| Compound | Space group | Functional | Lowest optical phonon at the zone centre (negative if imaginary) [cm⁻¹] |
|---|---|---|---|
| ZnCdSn2P2As2 | No. 5 | r²SCAN | 61.97 |